RhW<sub>3</sub> [Pm-3m]; AM05 (remark: without LO-TO splitting); highest-frequency Γ mode without LO–TO splitting: 227 cm-1
Al<sub>2</sub>SrGe<sub>2</sub>O<sub>8</sub> [P-3]; r2SCAN (remark: without LO-TO splitting); highest-frequency Γ mode without LO–TO splitting: 1080 cm-1